Simulation summary

Q: What does B3LYP-D4/C-PCM with no outer waters give for [WO2(C2HO4)2(C2H2O4)(H2O)] in water (distorted octahedral, singlet, ligand bound by 3 carboxyl O, protonated at carboxyl O ×4; ligand, in any protonation state: oxalate)?
A: The highest harmonic wavenumber is 3798 cm-1.

Task: estimate the B3LYP-D4/C-PCM with no outer waters result for [Pt(C3H4N2)2(H2O)2]²⁺ dissolved in water (square planar, singlet, ligand bound by 2 ring N, protonated at ring N ×2; ligand, in any protonation state: imidazole).
Answer: highest harmonic wavenumber 3773 cm-1